tetragonal Pt4GaSi (P4/mmm), substitutional Ge impurity at the Ga site (GeGa), 1/4 substitution
functional: MS-PBEl
remark: doubtful: it includes the strain energy of another functional's geometry
substitution energy E_sub: 0.34 eV

triclinic Cd6ZnSTe6 (P1), substitutional Ga impurity at the Cd site (GaCd) (site 3 of 6), 1/12 substitution
functional: vdW-DF2
remark: doubtful: it includes the strain energy of another functional's geometry
substitution energy E_sub: 0.57 eV

ZnTe (F-43m), Mn substituting for Zn, 1 in 16
functional: HSE06 hybrid DFT
substitution energy E_sub: -0.16 eV

L12 Pt3Ag, substitutional vanadium impurity at the Ag site, 1/8 substitution
functional: SG4
remark: doubtful
substitution energy E_sub: -2.41 eV